First-principles data

Calculations on S [I4/mmm, #139] (pressurized to 3 GPa) with r2SCAN+D3(BJ) yield a lattice parameter along the a axis of 2.979 angstrom, a unit-cell edge length c of 9.083 angstrom, a volumetric mass density of 2.641 g/cm^3, a mean nearest-neighbour distance of 1.873 angstrom, a shortest S–neighbor distance in the first coordination shell of 1.873 angstrom and a maximum first-shell bond length around sulfur of 1.873 angstrom. In experiments on S (rhombic α, Fddd) at ambient pressure, the density is 2.07 g/cm³ (293 K).
With r2SCAN, we obtain for BiIn2Cu [R3m, #160] (pressurized to 6 GPa) a lattice parameter along the a axis of 4.265 angstrom, a unit-cell edge length c of 17.25 angstrom, a volumetric mass density of 9.202 g/cm^3, a mean nearest-neighbour distance of 2.686 angstrom, a shortest Bi–neighbor distance in the first coordination shell of 2.784 angstrom and a maximum first-shell bond length around bismuth of 3.109 angstrom.